Simulation summary

compound & space group & case & theory & result \\
\hline
CuScSnTe3 & C2/m & 119Sn Mössbauer spectrum & r2SCAN+rVV10 & Sn isomer shift relative to CaSnO₃ or SnO₂ 3.64 mm/s; electric quadrupole splitting at the tin nucleus -0.63 mm/s; Sn-site Vzz 7.30 ×10²¹ V/m²; electric field gradient asymmetry η at the tin nucleus 0.51 \\
K₂ZrSnTe₄ & P2/m & 119Sn Mössbauer resonance & r2SCAN+rVV10 & Sn isomer shift relative to CaSnO₃ or SnO₂ 3.48 mm/s; electric quadrupole splitting at the tin nucleus -0.16 mm/s; Sn-site Vzz 1.94 ×10²¹ V/m²; electric field gradient asymmetry η at the tin nucleus 0.19 \\
Yb2Sn2O7 & Fd-3m & 119Sn Mössbauer spectrum & r2SCAN & Sn isomer shift relative to CaSnO₃ or SnO₂ 0.12 mm/s; electric quadrupole splitting at the tin nucleus -0.89 mm/s; Sn-site Vzz 10.8 ×10²¹ V/m²; electric field gradient asymmetry η at the tin nucleus 0.00 \\
Cu₃Sn & P6₃/mmc & 119Sn Mössbauer resonance & r2SCAN & Sn isomer shift relative to CaSnO₃ or SnO₂ 1.62 mm/s; electric quadrupole splitting at the tin nucleus 0.12 mm/s; Sn-site Vzz -1.45 ×10²¹ V/m²; electric field gradient asymmetry η at the tin nucleus 0.00 \\
La2ZnSnBi3 & P-4m2 & 119Sn Mössbauer spectrum & r2SCAN+rVV10 & Sn isomer shift relative to CaSnO₃ or SnO₂ 2.41 mm/s; electric quadrupole splitting at the tin nucleus 2.49 mm/s; Sn-site Vzz -30.0 ×10²¹ V/m²; electric field gradient asymmetry η at the tin nucleus 0.00 \\
Sc3ZrSn2 & P-4m2 & 119Sn Mössbauer spectrum & r2SCAN & Sn isomer shift relative to CaSnO₃ or SnO₂ 1.71 mm/s \\
In₃Sn₂ & R3̄m & 119Sn Mössbauer resonance & r2SCAN & Sn isomer shift relative to CaSnO₃ or SnO₂ 2.93 mm/s; electric quadrupole splitting at the tin nucleus 0.06 mm/s; Sn-site Vzz -0.70 ×10²¹ V/m²; electric field gradient asymmetry η at the tin nucleus 0.00 \\
C₃₂H₁₆I₂N₈Sn & P1̄ & 119Sn Mössbauer resonance & r2SCAN+rVV10 & Sn isomer shift relative to CaSnO₃ or SnO₂ 0.41 mm/s; electric quadrupole splitting at the tin nucleus -1.09 mm/s; Sn-site Vzz 13.1 ×10²¹ V/m²; electric field gradient asymmetry η at the tin nucleus 0.17 \\
Ca₂AuSn & Fm3̄m & 119Sn Mössbauer resonance & r2SCAN & Sn isomer shift relative to CaSnO₃ or SnO₂ 2.11 mm/s; electric quadrupole splitting at the tin nucleus 0.00 mm/s \\
BaSr₄Al₅Sn & P6̄m2 & 119Sn Mössbauer resonance & r2SCAN & Sn isomer shift relative to CaSnO₃ or SnO₂ 2.02 mm/s; electric quadrupole splitting at the tin nucleus -0.46 mm/s; Sn-site Vzz 5.54 ×10²¹ V/m²; electric field gradient asymmetry η at the tin nucleus 0.00 \\
Au₉Sn & C2/m & 119Sn Mössbauer resonance & r2SCAN & Sn isomer shift relative to CaSnO₃ or SnO₂ 2.27 mm/s; electric quadrupole splitting at the tin nucleus 0.20 mm/s; Sn-site Vzz 2.07 ×10²¹ V/m²; electric field gradient asymmetry η at the tin nucleus 0.98 \\
CaMgSn & P4/nmm & 119Sn Mössbauer spectrum & r2SCAN & Sn isomer shift relative to CaSnO₃ or SnO₂ 1.81 mm/s; electric quadrupole splitting at the tin nucleus -0.46 mm/s; Sn-site Vzz 5.54 ×10²¹ V/m²; electric field gradient asymmetry η at the tin nucleus 0.00 \\
RuRhInSn & Pmmm & 119Sn Mössbauer spectrum & r2SCAN & Sn isomer shift relative to CaSnO₃ or SnO₂ 1.35 mm/s; electric quadrupole splitting at the tin nucleus 0.47 mm/s; Sn-site Vzz -5.53 ×10²¹ V/m²; electric field gradient asymmetry η at the tin nucleus 0.45 \\
Bi₆SnO₁₂ & R3̄ & 119Sn Mössbauer resonance & r2SCAN & Sn isomer shift relative to CaSnO₃ or SnO₂ 0.16 mm/s; electric quadrupole splitting at the tin nucleus -0.28 mm/s; Sn-site Vzz 3.42 ×10²¹ V/m²; electric field gradient asymmetry η at the tin nucleus 0.00 \\
SrAg₂InSn & Imm2 & 119Sn Mössbauer resonance & r2SCAN & Sn isomer shift relative to CaSnO₃ or SnO₂ 1.93 mm/s; electric quadrupole splitting at the tin nucleus -0.49 mm/s; Sn-site Vzz 5.84 ×10²¹ V/m²; electric field gradient asymmetry η at the tin nucleus 0.20 \\
Hf₂SnP & R3m & 119Sn Mössbauer resonance & r2SCAN & Sn isomer shift relative to CaSnO₃ or SnO₂ 1.98 mm/s; electric quadrupole splitting at the tin nucleus 1.89 mm/s; Sn-site Vzz -22.8 ×10²¹ V/m²; electric field gradient asymmetry η at the tin nucleus 0.00 \\
CaIrGaSn & Cmc21 & 119Sn Mössbauer spectrum & r2SCAN & Sn isomer shift relative to CaSnO₃ or SnO₂ 1.75 mm/s; electric quadrupole splitting at the tin nucleus -0.96 mm/s; Sn-site Vzz 11.5 ×10²¹ V/m²; electric field gradient asymmetry η at the tin nucleus 0.14 \\
Pd₄Sn & Fdd2 & 119Sn Mössbauer resonance & r2SCAN & Sn isomer shift relative to CaSnO₃ or SnO₂ 1.52 mm/s; electric quadrupole splitting at the tin nucleus -0.44 mm/s; Sn-site Vzz 5.23 ×10²¹ V/m²; electric field gradient asymmetry η at the tin nucleus 0.24 \\
PbSn2I6 & R-3m & 119Sn Mössbauer spectrum & r2SCAN+rVV10 & Sn isomer shift relative to CaSnO₃ or SnO₂ 4.06 mm/s; electric quadrupole splitting at the tin nucleus -0.07 mm/s; Sn-site Vzz 0.84 ×10²¹ V/m²; electric field gradient asymmetry η at the tin nucleus 0.00 \\
Cs₂SnAs₂ & Ibam & 119Sn Mössbauer resonance & r2SCAN+rVV10 & Sn isomer shift relative to CaSnO₃ or SnO₂ 1.74 mm/s; electric quadrupole splitting at the tin nucleus 0.06 mm/s; Sn-site Vzz -0.70 ×10²¹ V/m²; electric field gradient asymmetry η at the tin nucleus 0.45 \\
Sn₂Te₅ & C2/m & 119Sn Mössbauer resonance & r2SCAN+rVV10 & Sn isomer shift relative to CaSnO₃ or SnO₂ 3.03 mm/s; electric quadrupole splitting at the tin nucleus 1.18 mm/s; Sn-site Vzz -14.3 ×10²¹ V/m²; electric field gradient asymmetry η at the tin nucleus 0.11 \\
AuSn4 & I41/a & 119Sn Mössbauer spectrum & r2SCAN & Sn isomer shift relative to CaSnO₃ or SnO₂ 2.76 mm/s; electric quadrupole splitting at the tin nucleus -0.37 mm/s; Sn-site Vzz 4.43 ×10²¹ V/m²; electric field gradient asymmetry η at the tin nucleus 0.20 \\
Ti₃Al₂Sn & Cmmm & 119Sn Mössbauer resonance & r2SCAN & Sn isomer shift relative to CaSnO₃ or SnO₂ 1.54 mm/s; electric quadrupole splitting at the tin nucleus 1.17 mm/s; Sn-site Vzz -14.0 ×10²¹ V/m²; electric field gradient asymmetry η at the tin nucleus 0.24 \\
CaAu₇Ga₂Sn₂ & Cmmm & 119Sn Mössbauer resonance & r2SCAN & Sn isomer shift relative to CaSnO₃ or SnO₂ 2.55 mm/s; electric quadrupole splitting at the tin nucleus -1.23 mm/s; Sn-site Vzz 13.6 ×10²¹ V/m²; electric field gradient asymmetry η at the tin nucleus 0.74 \\